| compound | space group | method | remark | energy of mixing from Li3BrI2 and Li3BrCl2 in the Imm2 structure [meV/atom] |
|---|---|---|---|---|
| Li3BrICl | Cc | PBEsol+D3(BJ) | doubtful: it includes the strain energy of another functional's geometry | 4.596 |